[r2SCAN] TlCu6S4 in I4/mmm: occupation n_6s per Tl atom = 1.9, Tl 6s-band center vs. E_F (occupied states) = -5.10 eV, occupation n_6p per Tl atom = 0.9, occupation n_3d per Cu atom = 9.7, Cu 3d-band center vs. E_F (occupied states) = -2.40 eV, occupation n_3p per S atom = 4.9
[r2SCAN] La3Rh2Pd2Ge4 in Immm: occupation n_4d per Pd atom = 9.2, Pd 4d-band center vs. E_F (occupied states) = -3.54 eV, occupation n_4s per Ge atom = 1.4, Ge 4s-band center vs. E_F (occupied states) = -8.90 eV, occupation n_4p per Ge atom = 2.8, Ge 4p-band center vs. E_F (occupied states) = -2.89 eV
[r2SCAN] CuHg2F8 in C2/m: occupation n_3d per Cu atom = 8.6, Cu 3d-band center vs. E_F (occupied states) = -3.89 eV, occupation n_5d per Hg atom = 9.8, Hg 5d-band center vs. E_F (occupied states) = -3.88 eV, occupation n_2p per F atom = 5.6, F 2p-band center vs. E_F (occupied states) = -2.51 eV
[r2SCAN] orthorhombic Pt4La3Sb4 in Immm, orthorhombic: occupation n_5d per La atom = 2.1, La 5d-band center vs. E_F (occupied states) = -2.64 eV, occupation n_4f per La atom = 0.2, La 4f-band center vs. E_F (occupied states) = -2.06 eV, occupation n_5d per Pt atom = 9.1, Pt 5d-band center vs. E_F (occupied states) = -3.50 eV
[r2SCAN] Ra2InNbO6 in Fm-3m: occupation n_2p per O atom = 5.1, mean energy of the filled oxygen 2p states measured from the valence band edge = -1.58 eV
[r2SCAN+rVV10] orthorhombic VCuBaTe3 in Cmcm, orthorhombic: occupation n_5s per Te atom = 1.8, Te 5s-band center vs. E_F (occupied states) = -11.12 eV, occupation n_5p per Te atom = 4.9, Te 5p-band center vs. E_F (occupied states) = -2.75 eV
[r2SCAN+rVV10] monoclinic C10H8Hg2N6S4 in C2/c, monoclinic: occupation n_1s per H atom = 0.7, mean energy of the filled hydrogen 1s states measured from the valence band edge = -5.34 eV, occupation n_3p per S atom = 4.2, mean energy of the filled sulfur 3p states measured from the valence band edge = -2.54 eV
[r2SCAN+rVV10] triclinic C13H16O2 in P-1, triclinic: occupation n_2p per C atom = 2.8, mean energy of the filled carbon 2p states measured from the valence band edge = -5.48 eV, occupation n_1s per H atom = 0.7, mean energy of the filled hydrogen 1s states measured from the valence band edge = -5.85 eV, occupation n_2p per O atom = 4.5, mean energy of the filled oxygen 2p states measured from the valence band edge = -4.88 eV
[r2SCAN] orthorhombic CoTa4C2 in Cmcm, orthorhombic: occupation n_5d per Ta atom = 3.9, Ta 5d-band center vs. E_F (occupied states) = -3.40 eV, occupation n_3d per Co atom = 7.8, Co 3d-band center vs. E_F (occupied states) = -2.50 eV, occupation n_2p per C atom = 3.3, C 2p-band center vs. E_F (occupied states) = -4.81 eV
[r2SCAN] monoclinic Cr2Cs3O8H in C2/c, monoclinic: occupation n_1s per H atom = 0.3, mean energy of the filled hydrogen 1s states measured from the valence band edge = -5.72 eV
[r2SCAN] rhombohedral AuIr2Si4 in R-3m, rhombohedral: occupation n_5d per Ir atom = 8.1, Ir 5d-band center vs. E_F (occupied states) = -3.97 eV, occupation n_5d per Au atom = 9.5, Au 5d-band center vs. E_F (occupied states) = -5.23 eV, occupation n_3p per Si atom = 2.7, Si 3p-band center vs. E_F (occupied states) = -4.51 eV
[r2SCAN] tetragonal PdIr3Sc4 in P4/mmm, tetragonal: occupation n_3d per Sc atom = 1.8, Sc 3d-band center vs. E_F (occupied states) = -2.90 eV, occupation n_5d per Ir atom = 8.1, Ir 5d-band center vs. E_F (occupied states) = -3.07 eV, occupation n_4d per Pd atom = 9.3, Pd 4d-band center vs. E_F (occupied states) = -3.65 eV
[r2SCAN] orthorhombic Pd2Ge in Pnma, orthorhombic: occupation n_4d per Pd atom = 9.3, Pd 4d-band center vs. E_F (occupied states) = -3.56 eV, occupation n_4s per Ge atom = 1.4, Ge 4s-band center vs. E_F (occupied states) = -9.61 eV, occupation n_4p per Ge atom = 2.7, Ge 4p-band center vs. E_F (occupied states) = -4.42 eV
[r2SCAN] trigonal NbSc2Ba3O9 in P-3m1, trigonal: occupation n_2p per O atom = 5.1, O 2p-band center vs. E_F (occupied states) = -1.71 eV
[r2SCAN] orthorhombic Sn5MgCa in Cmmm, orthorhombic: occupation n_5s per Sn atom = 1.6, Sn 5s-band center vs. E_F (occupied states) = -6.92 eV, occupation n_5p per Sn atom = 2.8, Sn 5p-band center vs. E_F (occupied states) = -2.82 eV
[r2SCAN] tetragonal GaCoMn2C in P4/mmm, tetragonal: occupation n_3d per Mn atom = 5.6, Mn 3d-band center vs. E_F (occupied states) = -3.06 eV, occupation n_3d per Co atom = 7.7, Co 3d-band center vs. E_F (occupied states) = -2.46 eV, occupation n_4s per Ga atom = 1.3, Ga 4s-band center vs. E_F (occupied states) = -7.67 eV
[r2SCAN] cubic GaIrMnCr in F-43m, cubic: occupation n_3d per Cr atom = 5.1, Cr 3d-band center vs. E_F (occupied states) = -2.46 eV, occupation n_3d per Mn atom = 5.5, Mn 3d-band center vs. E_F (occupied states) = -2.98 eV, occupation n_5d per Ir atom = 8.1, Ir 5d-band center vs. E_F (occupied states) = -3.24 eV
[r2SCAN] monoclinic EuNaBO3 in C2/m, monoclinic: occupation n_2p per O atom = 5.0, mean energy of the filled oxygen 2p states measured from the valence band edge = -6.40 eV
[r2SCAN] tetragonal Ga3Pt4TiCa2 in P-4m2, tetragonal: occupation n_3d per Ti atom = 2.8, Ti 3d-band center vs. E_F (occupied states) = -2.31 eV, occupation n_5d per Pt atom = 9.0, Pt 5d-band center vs. E_F (occupied states) = -3.86 eV, occupation n_4s per Ga atom = 1.4, Ga 4s-band center vs. E_F (occupied states) = -6.99 eV
[r2SCAN+rVV10] TlAg3MnSe4 in P-43m: occupation n_6s per Tl atom = 1.8, Tl 6s-band center vs. E_F (occupied states) = -4.85 eV, occupation n_6p per Tl atom = 1.1, occupation n_4d per Ag atom = 9.8, Ag 4d-band center vs. E_F (occupied states) = -3.75 eV, occupation n_3d per Mn atom = 5.5
[r2SCAN] tetragonal Ir2TiHfSr in I-4m2, tetragonal: occupation n_5d per Hf atom = 3.1, Hf 5d-band center vs. E_F (occupied states) = -2.75 eV, occupation n_3d per Ti atom = 2.8, Ti 3d-band center vs. E_F (occupied states) = -2.19 eV, occupation n_5d per Ir atom = 8.1, Ir 5d-band center vs. E_F (occupied states) = -3.14 eV
[r2SCAN+rVV10] tetragonal AgLa2Sb4 in P-4m2, tetragonal: occupation n_5d per La atom = 2.2, La 5d-band center vs. E_F (occupied states) = -2.28 eV, occupation n_4f per La atom = 0.2, La 4f-band center vs. E_F (occupied states) = -1.23 eV, occupation n_4d per Ag atom = 9.7, Ag 4d-band center vs. E_F (occupied states) = -5.13 eV
[r2SCAN+rVV10] C10H4N2S2 in P-1: occupation n_2p per C atom = 2.7, mean energy of the filled carbon 2p states measured from the valence band edge = -5.40 eV, occupation n_1s per H atom = 0.7, mean energy of the filled hydrogen 1s states measured from the valence band edge = -6.79 eV, occupation n_2p per N atom = 3.5, mean energy of the filled nitrogen 2p states measured from the valence band edge = -3.87 eV
[r2SCAN] Y(CO3)2 in I-42d: occupation n_4d per Y atom = 1.1, Y 4d-band center vs. E_F (occupied states) = -4.69 eV, occupation n_2p per C atom = 1.3, C 2p-band center vs. E_F (occupied states) = -6.01 eV, occupation n_2p per O atom = 4.7, O 2p-band center vs. E_F (occupied states) = -3.30 eV